Computed values

compound & system & method & remark & site-to-site variation (standard deviation) of ΔH$_f$ for the defect with charge -1 [eV] \\
\hline
interstitial F in amorphous InGaZnO4 & Fermi level at the conduction band minimum, against ½F2 & HSE & a learned potential made the glass; not checked against measurements & 0.23 \\